pristine copper (100) substrate, Cl atom (bonded to Hf, and to Cu of the surface; one of 4 alike) of intact adsorbed HfCl4, coverage 0.99 × 10¹⁴ cm⁻² by RPBE ΔSCF on r²SCAN+rVV10 geometries (remark: its lab check passed, but had no case like this) -> Cl 2p3/2 BE (vs. EF, one-point calibration to experiment) 198.75 eV